Simulation summary

the In0.3125Al0.375Ga0.3125As/In0.875Ga0.125As0.125P0.875 interface, strained to InP (001) was studied in HSE06 with spin–orbit coupling, where its conduction band discontinuity ΔE_c (positive if higher in In0.875Ga0.125As0.125P0.875) equals -0.150 eV, its valence band discontinuity ΔE_v (positive if higher in In0.3125Al0.375Ga0.3125As) equals 0.204 eV, its theoretical band gap of In0.3125Al0.375Ga0.3125As equals 1.18 eV and its theoretical band gap of In0.875Ga0.125As0.125P0.875 equals 1.24 eV.
Sr0.5Pb0.5SnO3/SrHf0.75Ti0.25O3 on K0.5Ag0.5Ta0.5Nb0.5O3(001) was studied in a dielectric-dependent hybrid with spin–orbit coupling (remark: this method failed a lab check: barrier for electrons), where its conduction band discontinuity ΔE_c (positive if higher in SrHf0.75Ti0.25O3) equals 0.846 eV.